DFT results

intermetallic SrPt2InSn (P21/m, #11) by DFT (r2SCAN) -> ΔE_f -0.82 eV/atom
IrSeCl (P3m1, #156) by r2SCAN+rVV10 -> ΔE_f -0.52 eV/atom
intermetallic Sc6MgNi5 (Cmmm, #65) by DFT (r2SCAN) -> ΔE_f -0.35 eV/atom
intermetallic PdPt6Sn (P4/mmm, #123) by DFT (r2SCAN) -> ΔE_f -0.19 eV/atom
copper manganese neptunium oxide (CuMnNp2O8) (Cmmm, #65) by DFT (r2SCAN) -> ΔE_f -2.49 eV/atom
rhodium platinum germanide (Rh2PtGe) (Cmcm, #63) by DFT (r2SCAN) -> ΔE_f -0.28 eV/atom
intermetallic NdCo2Al8 (Pbam, #55) by DFT (r2SCAN) -> ΔE_f -0.44 eV/atom
intermetallic Ta2V3Ru (R-3m, #166) by DFT (r2SCAN) -> ΔE_f -0.32 eV/atom
BiReO6H2 (P1, #1) by DFT (r2SCAN) -> ΔE_f -1.40 eV/atom
intermetallic ScAuZn2 (F-43m, #216) by DFT (r2SCAN) -> ΔE_f -0.49 eV/atom
CsK2CeCl8 (P2/m) by r2SCAN+rVV10 -> ΔE_f -2.16 eV/atom
CuTcBr6 (C2/m) by r2SCAN+U+rVV10 -> ΔE_f -0.49 eV/atom
intermetallic MgHfNi2Bi2 (I-42d, #122) by DFT (r2SCAN) -> ΔE_f -0.36 eV/atom
FeSe4O10 (Pnc2, #30) by r2SCAN+U -> ΔE_f -0.87 eV/atom
C2H7K2NO13V2 (P-1) by r2SCAN+U+rVV10 -> ΔE_f -1.18 eV/atom
BaGeO3 (P-1, #2) by DFT (r2SCAN) -> ΔE_f -2.50 eV/atom